compound, symmetry, case, method, remark, result
amorphous HfO2 with 6.7 OH/nm², -, "bis(ethylcyclopentadienyl)ruthenium adsorbed on a full inhibitor layer of butanethiol (bound by BuSH + OH* → C4H9S* + H2O; 3.3 per nm²), surface cell area 1.19 nm²", transition-state theory on HSE06-D3(BJ)//r2SCAN+rVV10, not checked against measurements; one patch of a glass that a learned potential made; with estimated vibrations, Arrhenius Ea for molecular desorption at 250 °C 0.72 eV; log10 k_des (k_des in s⁻¹) for desorption of the intact molecule at 150 °C 9.7; log10 k_des (k_des in s⁻¹) for desorption of the intact molecule at 250 °C 11.3; log10 k_des (k_des in s⁻¹) for desorption of the intact molecule at 350 °C 12.4
AlN, P63mc, "I1 stacking fault on (0001), under 3% compressive strain along the plane's normal, counting the work against that constant stress", HSE06 on r2SCAN geometries, -, "electron potential energy discontinuity at the fault, positive if higher on the cation-face side -0.407 eV"
nickel hydride Ni2H, #164, -, RPBE//rev-vdW-DF2, only collinear orders in a small cell were searched, total magnetic moment per formula unit 0.34 μ_B; highest magnetic moment on any atom 0.17 μ_B
InGaZnO4 in a low-density amorphous state at 5.53 g/cm³, -, "O atom (bonded to 2 In and 1 Zn; 3.48 Å from the defect) at interstitial H (charge +1; as a hydroxyl; nearest metals Zn at 2.4 Å, In at 2.6 Å, In at 2.7 Å, Ga at 2.9 Å and In at 3.4 Å)", HSE06 on r2SCAN geometries, such values missed their lab check; a learned potential made the glass; includes a lasting rearrangement of the glass, nuclear quadrupole coupling constant C_Q of ¹⁷O 5.61 MHz